Simulation summary

## ZnAg4Sr in P-6m2, (0001) in-plane biaxial strain of +1%
optB88-vdW results
energy difference ΔE with respect to the unstrained lattice: 1.112 meV atom⁻¹
average in-plane normal stress (+ tensile, − compressive): 0.870 GPa

## PbSiGe2 in Pmm2, +1.5% biaxial (001) strain at constant perpendicular cell length
HSE06 results
energy difference ΔE with respect to the unstrained lattice: 4.893 meV atom⁻¹
average in-plane normal stress (+ tensile, − compressive): 1.929 GPa

## Al4Pd2CaSrSi2 in C2, (100) in-plane biaxial strain of +2.4%
r2SCAN results
remark: doubtful
energy difference ΔE with respect to the unstrained lattice: 9.888 meV atom⁻¹

## C8H7BrO2 in P-1, +2% biaxial strain in the (001) plane
r²SCAN+D3(BJ) results
energy difference ΔE with respect to the unstrained lattice: 0.400 meV atom⁻¹
average in-plane normal stress (+ tensile, − compressive): 0.222 GPa

## GaAlFeTa6 in P-6, [0001] axis strained by +1%, remaining dimensions unchanged
PET-MAD-S 1.6 (machine-learned potential) results
energy difference ΔE with respect to the unstrained lattice: 0.964 meV atom⁻¹
applied uniaxial stress (σ > 0 for tension): 1.981 GPa

## Sc2SeTe2 in R-3m, (0001) in-plane biaxial strain of +0.8%
rVV10 results
energy difference ΔE with respect to the unstrained lattice: 0.998 meV atom⁻¹
average in-plane normal stress (+ tensile, − compressive): 0.713 GPa

## GaKGeO4 in I-4, -2% [110] uniaxial strain
r2SCAN results
energy difference ΔE with respect to the unstrained lattice: 1.473 meV atom⁻¹
applied uniaxial stress (σ > 0 for tension): -1.285 GPa

## RuCr8 in I4/mmm, (001) in-plane biaxial strain of -1.5%
MACE-MPA-0 (machine-learned potential) results
energy difference ΔE with respect to the unstrained lattice: 7.412 meV atom⁻¹
average in-plane normal stress (+ tensile, − compressive): -6.580 GPa

## InN, (0001) in-plane biaxial strain of +2.25%
PET-OMat-S (machine-learned potential) results
energy difference ΔE with respect to the unstrained lattice: 11.18 meV atom⁻¹
average in-plane normal stress (+ tensile, − compressive): 4.910 GPa

## PtCo in P-3m1, (0001) in-plane biaxial strain of +0.5%
SevenNet-l3i5 (machine-learned potential) results
remark: doubtful: it relaxed to a cell whose proportions differ from the given one's by over 8%
energy difference ΔE with respect to the unstrained lattice: 1.196 meV atom⁻¹
average in-plane normal stress (+ tensile, − compressive): 2.678 GPa

## IrIn6O12 in R-3, +0.5% uniaxial strain along [0001]
N12 results
energy difference ΔE with respect to the unstrained lattice: 0.133 meV atom⁻¹
applied uniaxial stress (σ > 0 for tension): 0.896 GPa

## Ge3O4 in Pbam, shear strain of +2.25% between the [100] and [010] directions
r2SCAN results
energy difference ΔE with respect to the unstrained lattice: 1.230 meV atom⁻¹
τ_shear: 1.244 GPa